Simulation summary

We ran r2SCAN+rVV10 on C12H14CoN4O6 (P-1) and found that its distance to the next valence band of its spin is 0.10 eV and its distance to the valence top of the other spin is 0.17 eV.

We ran r2SCAN+U on Cu2Ge(PO4)2(OH)2·4H2O (P2_1/c) and found that its formation energy is -1.5 eV per atom.

When IrNi4Ti (F-43m) is calculated with DFT-r2SCAN, the sizes of spin moments (with spin-orbit coupling, Ti) is 0.27 μB, the sizes of spin moments (with spin-orbit coupling, Ni) is 0.43 μB, the sizes of spin moments (with spin-orbit coupling, Ir) is 0.33 μB and the net spin moment (with spin-orbit coupling) is 1.49 μB per formula unit.

We ran DFT-r2SCAN on PdIrYCa (F-43m) and found that its shear modulus is 36.0 GPa, its Young's modulus is 96.3 GPa, its Poisson ratio is 0.34, its density is 8.75 g/cm³, its hydrostatic bulk modulus is 98.3 GPa and its universal anisotropy index is 0.09.

When Rb2SiH2F4 (C2/m) is calculated with DFT-r2SCAN, the energy above hull is 6 meV/atom, the cohesive energy is 3.95 eV/atom and the density is 3.45 g/cm³.

When C9H9Br3 (P-1) is calculated with DFT-HSE06, the computed least direct gap is 4.37 eV and the computed band gap with spin-orbit coupling is 4.26 eV.

When In4CuBa (Pmma) is calculated with DFT-r2SCAN, the electrons per atom (filled shells, In 5p) is 2.2 and the band centre from the Fermi level (filled shells, In 5p) is -3.09 eV.

We ran DFT-HSE06 on Ti2CaBa3O8 (P-3m1) and found that its computed band gap is 5.9 eV.